DFT results

NdIr2PtB2 (space group Cmmm)
functional: r2SCAN+rVV10
maximum plasma frequency over all directions: 7.21 eV
largest minus smallest principal plasma frequency: 3.89 eV

OP2Zr6 (space group No. 12)
functional: r2SCAN+rVV10
maximum plasma frequency over all directions: 3.22 eV
largest minus smallest principal plasma frequency: 1.25 eV

La2H5 (lanthanum hydride) (space group No. 141)
functional: r2SCAN+rVV10
maximum plasma frequency over all directions: 3.04 eV
largest minus smallest principal plasma frequency: 1.16 eV

Hf3Ni3Ga intermetallic (space group No. 63)
functional: r2SCAN+rVV10
maximum plasma frequency over all directions: 4.84 eV
plasma energy ratio max(ħω_p)/min(ħω_p): 1.93

Nb2PTe2 (space group No. 166)
functional: r2SCAN+rVV10
maximum plasma frequency over all directions: 4.18 eV
largest minus smallest principal plasma frequency: 3.49 eV

Pd2Ga (space group Pnma)
functional: r2SCAN+rVV10
maximum plasma frequency over all directions: 5.53 eV
largest minus smallest principal plasma frequency: 2.06 eV

Sc2RuSi2 (scandium ruthenium silicide) (space group No. 12)
functional: r2SCAN+rVV10
maximum plasma frequency over all directions: 2.38 eV
largest minus smallest principal plasma frequency: 0.74 eV

LuIrH (lutetium iridium hydride) (space group No. 123)
functional: r2SCAN+rVV10
maximum plasma frequency over all directions: 8.52 eV
largest minus smallest principal plasma frequency: 5.49 eV